DFT results

DFT-r2SCAN run on oxygen vacancy near the a-ZrO2/a-Al2O3 interface, 0.0 Å into the amorphous Al2O3 from interface 1, at a site bonded to 2 Al + 1 Zr (remark: one site in one model; the glass itself may hold the carrier; not converged with the cell's size; an unsure charge correction; a lower structure may be missing; the same calculation in HSE06 missed its lab check) finished: Fermi level above the amorphous ZrO2 VBM at which charge states +2 and +1 have equal formation energy = 3.92 eV
HISS run on near-interfacial V_O defect with one N atom added, a-ZrO2 on a-SiO2, 0.3 Å into the amorphous ZrO2 from interface 1 (remark: one site in one model; a metastable level in HSE06; the glass itself may hold the carrier; the defect moves or rebonds away from this site; includes a wider rearrangement of the stack; the same calculation in HSE06 missed its lab check) finished: Fermi level above the amorphous ZrO2 VBM at which charge states +4 and +3 have equal formation energy = 0.39 eV